DFT results

formula, space group, case, theory, result
BaNiGa2, Cmcm, -, r²SCAN, largest Ni–ligand distance in the first coordination shell 2.482 Å
MnNi2In3, No. 123, -, r²SCAN, ρ_calc 8.875 g cm⁻³; mean nearest-neighbour (NN) spacing 2.729 Å; lattice constant a 3.090 Å; cell length c 10.13 Å; mean radius of the first coordination shell around the indium site 2.864 Å
Ta2Nb2VN5, No. 187, -1.5% biaxial strain in the (0001) plane, PBEsol, average DOS within approximately ±0.2 eV of the Fermi level 0.090 states/eV per atom; ΔE vs. the undeformed cell 11.88 meV atom⁻¹; average in-plane stress (tensile positive) -12.48 GPa
C8H12S4, P-1, at 3 GPa, r2SCAN+D3(BJ), volume per atom 9.3 Å³ per atom